Calculated properties

Formula; System; Theory; Remark; Log10 of the net rate per site in s⁻¹, ignoring competing reactions (150 °C); Log10 of the net rate per site in s⁻¹, ignoring competing reactions (250 °C); Log10 of the net rate per site in s⁻¹, ignoring competing reactions (350 °C); Log10 of the net rate per site in s⁻¹, ignoring competing reactions (450 °C)
Si(110) at 1 ML H coverage (one H on every top-layer Si); reaction Si-H* + HfCp(NMe2)3 → Si-Hf(NMe2)3* + CpH (HfCp(NMe2)3 = (cyclopentadienyl)tris(dimethylamido)hafnium), 10 Pa gas pressure, 1.25 nm² cell; transition-state theory on optB88-vdW//r2SCAN+rVV10; "r2SCAN+rVV10 missed its lab check on sticking probabilities; with estimated vibrations"; -20.5; -17.1; -14.8; -13.1
β-Si3N4(0001) surface with 6.0 Cl atoms and 6.0 NH groups per nm²; reaction HfCl4 → HfCl4 (which only trades Cl with the surface, and is left with no bond to it), 10 Pa gas pressure, 1.50 nm² cell; transition-state theory on rev-vdW-DF2//r2SCAN+rVV10; "this method missed its lab check on sticking probabilities; a product has no bond to the surface, and might desorb; the product can fall back, so it assumes a further step that takes 1 s"; -16.8; -13.7; -11.6; -10.9